According to ωB97X-D3(BJ), gaseous MoO2ClBr⁻ (doublet, anion of: bromochlorodioxomolybdenum) has a Mo-O distance (center to ligand) of 1.698 Å, a Mo-Cl distance of 2.350 Å, a Mo-Br distance of 2.498 Å, a Br-Mo-Cl angle of 96 degrees, a smallest Br-Mo-O angle of 110 degrees and a largest Br-Mo-O angle of 111 degrees.
According to RPBE//r²SCAN+rVV10, the reaction CH3* + H* → CH4(g) (recombinative desorption) at two neighbouring top atoms (Si-CH3 and Si-H) on silicon (111) passivated with hydrogen except at the sites involved (1.15 nm² supercell) (remark: not checked against measurements; a state with two lone dangling bonds may have a lower, spin-polarized form) has a reaction energy (to the separated products) of 1.71 eV, a reaction energy (to the adsorbed products, before desorption) of 1.77 eV and a desorption energy of the gaseous product of -0.06 eV.
According to harmonic transition-state theory on rev-vdW-DF2, *SiBr₄ → *SiBr₃ + *Br on TaSi₂(101̄2) (Si-terminated) (remark: this method missed its lab check on barriers) has a log10 of the forward rate constant in s⁻¹ (200 °C) of 9.3, a log10 of the forward rate constant in s⁻¹ (300 °C) of 9.9, a log10 of the forward rate constant in s⁻¹ (400 °C) of 10.3, a log10 of the backward rate constant in s⁻¹ (300 °C, per site at unit coverages) of -2.7 and a log10 of the reaction probability per collision from the gas (300 °C) of -2.6.
According to transition-state theory on optB88-vdW//r²SCAN+rVV10, MoO2Cl2 adsorbed on a full inhibitor layer of aniline (bound by aniline + OH* → C6H6N* + H2O; 2.3 per nm²), less one molecule per cell, on hydroxylated monoclinic ZrO2(-111), with 4.5 bridging OH per nm² (1.33 nm² cell) (remark: not checked against measurements; with estimated vibrations) has a Arrhenius activation energy of molecular desorption (400 °C) of 1.98 eV, a log10 of the rate constant of molecular desorption in s⁻¹ (250 °C) of -0.4, a log10 of the rate constant of molecular desorption in s⁻¹ (400 °C) of 3.9 and a log10 of the rate constant of molecular desorption in s⁻¹ (550 °C) of 6.6.
At the optB88-vdW//rev-vdW-DF2 level, the surface reaction CH₂CHCH_ads → CHCHCH_ads + H_ads on CoAl(110), Al/Co termination (remark: not checked against measurements) shows a reaction energy (each species adsorbed separately) of -0.18 eV.
At the transition-state theory on r²SCAN+rVV10 level, the reaction Mo(PhEt)2 → C16H19Mo* + H* (by C-H scission, on the surface's metal atoms; Mo(PhEt)2 = bis(ethylbenzene)molybdenum) at a full inhibitor layer of butanal (bound by butanal → C4H7O* + ½ H2; 5.6 per nm²), less one molecule per cell, on TiN(100) (clean surface) (1.78 nm² supercell, gas pressure 10 Pa) (remark: not checked against measurements; from a constrained structure, not a true saddle; with estimated vibrations) shows a log10 of the prefactor of the reaction from the adsorbed state in s⁻¹ (250 °C) of 12.8 and a log10 of the rate constant of the reaction from the adsorbed state in s⁻¹ (250 °C) of -9.6.
According to ωB97X-D3(BJ), gaseous SiMe3(nPr) (name: trimethyl(propyl)silane) has a Si-C distance (center to ligand) of 1.879 Å, a smallest C-Si-C angle of 109 degrees and a largest C-Si-C angle of 110 degrees.
According to r2SCAN, an O atom (bonded to 2 In and 1 Ga at 1.82 to 2.15 Å) in In-Ga-Zn oxide (amorphous, 2:2:1 metal atomic ratio) (melt-quench model no. 7, without defects) (remark: such values missed their lab check; a learned potential made the glass; the sign means little, as η is near 1) has a quadrupole coupling C_Q of ¹⁷O of 4.17 MHz and a field-gradient asymmetry η of 0.93.
At the HSE06 on r²SCAN geometries level, a Ga atom (bonded to 4 O and 1 H; to 5 O without the defect; 2.00 Å from the defect) at an O vacancy holding two H (charge +2; as one H on metal and a hydroxyl; the missing O was bonded to 1 In, 1 Ga and 2 Zn; nearest metals Zn at 1.7 Å, Ga at 2.0 Å, Zn at 2.1 Å, In at 3.0 Å and Ga at 3.4 Å) in In-Ga-Zn oxide (amorphous, 3:1:2 metal atomic ratio) (remark: such values missed their lab check; a learned potential made the glass; includes a lasting rearrangement of the glass) shows a quadrupole coupling C_Q of ⁷¹Ga of 22.3 MHz.
At the scalar-relativistic r²SCAN level, an isolated C⁰–Hg⁰ atom pair (most stable electronic state found within the spin-unrestricted approach) shows a net number of unpaired spins (0.5 Å apart) of 2, a net number of unpaired spins (0.6 Å apart) of 2, a net number of unpaired spins (0.7 Å apart) of 2, a net number of unpaired spins (0.8 Å apart) of 2, a net number of unpaired spins (0.9 Å apart) of 2 and a net number of unpaired spins (1 Å apart) of 2.
At the PBE0-D3(BJ)//ωB97X-D3(BJ) level, the gas-phase dissociative electron attachment e⁻ + FeH(CO)3 → Fe(CO)3 + H⁻ (remark: not checked against measurements) shows a thermochemical threshold energy at 0 K of 1.93 eV.
At the PBEsol level, off-center substitutional F at the Si site in nickel disilicide in Fm3̄m (remark: not checked against measurements; the real crystal may never be dilute in its defects) shows a formation energy relative to that of F's most stable site (extreme Ni-rich limit, where a native defect costs no energy) of 0.00 eV, a formation energy relative to that of F's most stable site (extreme Si-rich limit, where a native defect costs no energy) of 0.88 eV and a formation energy relative to that of F's most stable site (chemical potentials midway between their two extremes) of 0.00 eV.
According to LDA on PBEsol geometries, site-exchange disorder in CuAl in C2/m (LRO parameter 0.90, ordered = 1, random = 0) has a density of states at the Fermi level of 0.21 states/(eV atom) and an energy above the perfect crystal of 0.033 eV/atom.
According to r2SCAN, Fd-3m Ge_(1−x)P_x with x = 0.781% (3.4×10²⁰ substitutional P atoms per cm³) (neutral dopants arranged periodically, cell fixed to the undoped r2SCAN cell) (remark: rough, as the carriers share unlike valleys) has a mean linear lattice strain if the cell were freed of 0.037 % and a linear lattice strain per dopant density of 1.09 Å³.
At the r²SCAN on r²SCAN+rVV10 geometries level, a C atom (bonded to 3 H and C; one of 4 alike) of intact adsorbed Hf(NEtMe)4 on clean α-Al₂O₃(0001) (0.73 nm⁻² coverage) shows a Bader charge of C (ground state) of 0.00 e, a Bader charge of C (with the core hole, counting its charge) of -1.11 e, an adsorbate's gain of Bader electrons with the core hole (which overstates the charge transfer) of 0.10 and a range of the initial-state C 1s shifts over the like atoms (highest less lowest) of 0.35 eV.
According to rev-vdW-DF2//r²SCAN+rVV10, the etch step (*O)2HfF2 + HF(g) → (*O)HfF3 + *OH (HF breaking the Hf-O back bond; once the site has reacted with 1 HF; Hf in place of the reacting Si atom; the site also has a dative bond to *OH) on hydroxylated α-cristobalite SiO₂(101) (4.9 OH/nm², single silanols) (1.63 nm² surface cell) (remark: r2SCAN+rVV10 missed its lab check on barriers; the saddle covers only part of the step) has an activation barrier (from the adsorbed state) of 0.22 eV, a transition-state energy (relative to the separated reactants) of -0.42 eV, a reverse barrier (from an intermediate) of 0.25 eV and an overall barrier (largest rise from any state to a later one) of 0.22 eV.
At the detailed balance with unit sticking on rev-vdW-DF2 level, SiH₂I₂ adsorbate on the silicon-terminated (112) face of tetragonal-phase WSi₂ (remark: this method missed its lab check on binding energies) shows a log10 of the desorption rate constant in s⁻¹ (200 °C) of 10.7, a log10 of the desorption rate constant in s⁻¹ (300 °C) of 11.7 and a log10 of the desorption rate constant in s⁻¹ (400 °C) of 12.3.
According to r²SCAN on rescaled PBEsol geometries, an isolated 0.78 nm thick (100) slab of platinum in Fm3̄m (4 ML thick) has a density of states at the Fermi level of 1.66 states/(eV atom).
At the ωB97M-V//ωB97X-D3(BJ) level, gaseous BF(OH)2 (name: fluorodihydroxyborane) (remark: not checked against measurements) shows a vertical ionization energy of 12.67 eV and an adiabatic ionization energy of 12.15 eV.
According to RPBE//r²SCAN+rVV10, the reaction Zr* + 4 F* + CH4(g) → Zr vacancy + ZrF3(CH3)(g) + HF(g) at a top Zr atom (originally bonded to 6 F) on β-ZrF4(100) (1.54 nm² cell) (remark: r2SCAN+rVV10 missed its lab check on which materials etch) has an overall reaction energy per atom removed of 2.97 eV.
According to B2GP-PLYP-D3(BJ)//ωB97X-D3(BJ), the gas-phase ion-pair dissociation e⁻ + TaOI₂ → TaI₂⁺ + O⁻ + e⁻ (remark: not checked against measurements) has a thermochemical threshold energy at 0 K of 14.16 eV.
According to r²SCAN+rVV10, the removal of one surface atom as SiH4(g) on rearranged form of bare C54-TiSi2(001), after adsorbing 7.7 H per nm² (1.57 nm² cell) (remark: not checked against measurements; a rebuilt layer, which a real surface needn't reach; an upper bound) has a removal energy (at the easiest site found, with any ligands taken from the surface) of 1.88 eV.
According to RPBE on r²SCAN geometries, W incorporated on the Mo sublattice (W_Mo) in molybdenum mononitride in Pnma (remark: not checked against measurements; the perfect host can distort, which makes this less sure) has a solution energy (against bulk W and bulk Mo) of 0.37 eV.
According to r²SCAN+rVV10, Nd-doped layered hexagonal GaN (33.3% of cation sites, layers held flat) (fully relaxed, single Ga₃₂Nd₁₆N₄₈ SQS) has a volume per cation site of 28.34 Å³ and a c/a ratio of 1.443.